Simulation summary

crystal, symmetry, system, experiment, method, remark, result
SnO2, Pnma, "(001) surface, 5.6 Å film", SnO2 (P42/mnm): electron affinity = 4.8 eV, DFT (r2SCAN), -, electron affinity 6.24 eV
Fe2Sr2BaSi4O14, C2, -, -, DFT (PBEsol), -, volume 12.6 Å³ per atom
Cr3Ti3HfN7, R3m, -, -, DFT (r2SCAN), doubtful: it includes the strain energy of another functional's geometry, energy of formation -1.43 eV per atom
BiSn2In9, P4/mmm, "neutral interstitial C (C_i), 24-site supercell", -, r2SCAN+D3(BJ)-ATM, "doubtful: the cells may differ in a second way, such as a distortion that only some of them made, so their differences needn't come from the stated change", density of states within about 0.4 eV of the Fermi level 0.448 states/eV per atom
Au2Ti2C, R-3m, "(10-11) slab, film 5.2 angstroms in thickness", -, HISS, -, calculated band gap 0.00 eV
Pd9VTa2, P4/mmm, "neutral Pd vacancy defect (Va_Pd) (site 3 of 4), supercell size: 24 atoms, reference: pure elements", -, DFT (r2SCAN), not the ground state; doubtful: it includes the strain energy of another functional's geometry, defect formation energy 1.87 eV
Ir3Hf2Mg, P4/mmm, "(101) slab, film 15.0 angstroms in thickness", -, HSEsol, doubtful: it includes the strain energy of another functional's geometry, surface energy 2.52 J/m²
Co5Hf, F-43m, -, -, DFT (PBEsol), -, density of states within about 0.4 eV of the Fermi level 1.365 states/eV per atom; spin polarisation near the Fermi level -66.62 %; largest spin moment on one atom 1.637 μB
trigonal K2SiH6, -, "(11-20) slab, film 5.3 angstroms in thickness", -, hybrid DFT (HSE06), -, surface energy 0.36 J/m²
CuC2N3, Cmcm, "Fe replacing Cu (FeCu), 1 in every 6 substituted", -, HSE06+D3(BJ), -, calculated gap between filled and empty levels 1.301 eV
Li2KAs, Pmmn, -, -, MS2, doubtful: it includes the strain energy of another functional's geometry, energy of formation -0.63 eV per atom
NiMo2Ti3, P4/mmm, "Zr replacing Ti (ZrTi) (14-fold site), 8.33% Zr-doped", -, hybrid DFT (HSE06), -, density of states within about 0.4 eV of the Fermi level 0.832 states/eV per atom
half-Heusler PtLuSb, -, "(110) slab, film 9.1 angstroms in thickness", -, DFT (r2SCAN), doubtful: it includes the strain energy of another functional's geometry, surface energy 1.29 J/m²
PdRuP, F-43m, -, -, DFT (r2SCAN), -, lattice constant a 5.562 Å
Nb3Ti4C3N4, I4mm, "P replacing N (PN) (next to 1 Nb and 5 Ti), 12.5% P-doped", -, DFT (r2SCAN), -, density of states within about 0.4 eV of the Fermi level 0.401 states/eV per atom
Ru2BaBP, I4mm, "neutral B vacancy defect (VB), 25-site supercell", -, HSEsol, -, density of states within about 0.4 eV of the Fermi level 0.310 states/eV per atom
InNaCs2H6, Fm-3m, "Ba replacing Cs (BaCs), 1 in every 8 substituted", -, hybrid DFT (HSE06), -, calculated widest gap near the Fermi level 2.033 eV; calculated gap between filled and empty levels 0.000 eV
RuSrO3, R-3m, -, -, DFT-LDA, doubtful: it includes the strain energy of another functional's geometry, energy of formation -2.32 eV per atom
Y8Si3PTe4, R-3m, -, -, DFT (PBEsol), -, lattice constant a 8.291 Å; lattice constant c 20.92 Å
ordered Hf0.5Ti0.5PtS4, P2/m, -, -, rev-vdW-DF2, -, volume 19.7 Å³ per atom
ZrKSe2F, P21/m, -, -, SevenNet-l3i5+D3(BJ) (machine-learned potential), -, bulk modulus 23 GPa
RaLi2GeTe2Se2, Fmm2, -, -, PET-MAD-S 1.6 (machine-learned potential), -, energy of formation -1.10 eV per atom
CrRu2Sn, R-3m, "V substituting for Cr, 1 in 8", -, DFT (PBEsol), "doubtful: the average over energy may be far from the value at the Fermi level itself, and can even change the other way", density of states within about 0.4 eV of the Fermi level 0.729 states/eV per atom
AlGa5P4Sb2, Pmm2, "Ge replacing P (GeP) (next to 4 Ga), 1 in every 8 substituted", -, DD-RSH-CAM, doubtful, net spin moment of the cell 0.500 μB; largest spin moment on one atom 0.057 μB
ZnBe2Te3, Cc, "neutral Be-on-Zn antisite (BeZn), supercell size: 36 atoms, reference: pure elements", -, MACE-MPA-0 (machine-learned potential), -, defect formation energy 0.26 eV
SnCoFe2N, P4/mmm, "neutral Fe vacancy defect (VFe), supercell size: 30 atoms, reference: pure elements", -, SOGGA11, doubtful: it includes the strain energy of another functional's geometry, defect formation energy 0.10 eV
WCo8, I4/mmm, -, -, DFT (PBEsol), -, density of states within about 0.2 eV of the Fermi level 1.218 states/eV per atom; spin polarisation near the Fermi level -53.55 %; shear modulus (Hill average) 125.9 GPa; Young's modulus (Hill average) 324.6 GPa; elastic constant C11 456.9 GPa; elastic constant C12 100.1 GPa
L12 Ni3Ge, -, "Sb replacing Ni (SbNi), 1 in every 24 substituted", -, v2-sregTM, "doubtful: the average over energy may be far from the value at the Fermi level itself, and can even change the other way", density of states within about 0.4 eV of the Fermi level 0.638 states/eV per atom
WHf3C4, C2/m, "(010) slab, film 8.0 angstroms in thickness", -, r2SCAN+SOC, -, density of states within about 0.2 eV of the Fermi level 0.306 states/eV per atom
scheelite-type VHoO4, -, "(001) slab, film 11.1 angstroms in thickness", -, DFT (PBEsol), -, electron affinity 5.90 eV
ZrSe2Cl2, -, "F replacing Cl (FCl) in a sheet, 25% F-doped", -, DFT-LDA, doubtful, electron affinity 4.57 eV
ordered Hf0.5Ti0.5S0.5Se1.5, C2/m, -, -, rev-vdW-DF2, -, density of states within about 0.4 eV of the Fermi level 0.238 states/eV per atom